Simulation summary

formula, symmetry, case, theory, surface energy per unit area [J m⁻²]
PtNiGeSi (010), "P21/m, #11", d_slab = 5.3 Å, DFT (r2SCAN), 1.54
NiCu2 (110), "C2/m, #12", d_slab = 9.9 Å, MACE-MPA-0 (machine-learned potential), 1.77